Calculated properties

ScAsTe3 in P21/m | r2SCAN+rVV10 | G-modulus 17 GPa | E-modulus 43 GPa
Gd5Y3O12 in I212121 | r2SCAN+rVV10 | G-modulus 61 GPa | E-modulus 160 GPa
trigonal O6 Sn1 Ti2 in #162 | r2SCAN+rVV10 | G-modulus 121 GPa | E-modulus 308 GPa
monoclinic Al16 Hg1 Ni7 O32 in #8 | r2SCAN+U | G-modulus 57 GPa | E-modulus 157 GPa
cubic Be3 Te4 Zn1 in #215 | r2SCAN+rVV10 | G-modulus 37 GPa | E-modulus 91 GPa
cubic Bi12 Rh4 Sr1 in #204 | r2SCAN+rVV10 | G-modulus 36 GPa | E-modulus 95 GPa
LiGa3As2Te2 in P-4m2 | r2SCAN | G-modulus 23 GPa | E-modulus 60 GPa
monoclinic Al1 Ge1 Zr2 in #11 | r2SCAN | G-modulus 75 GPa | E-modulus 188 GPa